Compound; Case; Functional; Remark; Result
amorphous In₂O₃ (a-In₂O₃); "O atom (bonded to 3 In; 2.89 Å from the defect) at interstitial H (charge -1; as a hydroxyl; nearest metals In at 2.6 Å, In at 2.7 Å, In at 2.7 Å, In at 2.9 Å and In at 3.5 Å)"; HSE06 on r²SCAN geometries; "such values missed their lab check; a learned potential made the glass; it may ionize in a larger cell; metals trap two of the electrons, and in HSE06 such forms are almost never as stable as charge +1; includes a lasting rearrangement of the glass"; C_Q(¹⁷O) 5.80 MHz
amorphous indium-zinc oxide (1:2 In:Zn); "O atom (bonded to 2 In and 2 Zn; 3.61 Å from the defect) at interstitial H (charge -1; as a hydroxyl; nearest metals Zn at 2.2 Å, In at 2.5 Å, Zn at 2.5 Å, Zn at 2.6 Å and Zn at 2.7 Å)"; r2SCAN; "such values missed their lab check; a learned potential made the glass; it may ionize in a larger cell; metals trap two of the electrons, and in HSE06 such forms are almost never as stable as charge +1; includes a lasting rearrangement of the glass; the sign means little, as η is near 1"; "C_Q(¹⁷O) -1.71 MHz; η (EFG) 0.95"
amorphous phase of In-Ga-Zn-O with 4:1:1 cation stoichiometry; O atom (bonded to 3 In at 2.06 to 2.20 Å), defect-free, quenched sample 5; LAK on r²SCAN geometries; "such values missed their lab check; a learned potential made the glass"; C_Q(¹⁷O) 4.59 MHz
amorphous indium-gallium oxide (2:1 In:Ga); "O atom (bonded to 2 In and 2 Ga; 3.36 Å from the defect) at an O vacancy holding one H (charge +1; as H on metal; the missing O was bonded to 1 In and 2 Ga; nearest metals In at 1.6 Å, Ga at 1.9 Å, Ga at 3.2 Å, In at 3.2 Å and Ga at 3.3 Å)"; r2SCAN; "such values missed their lab check; a learned potential made the glass; includes a lasting rearrangement of the glass"; "C_Q(¹⁷O) 1.83 MHz; η (EFG) 0.83"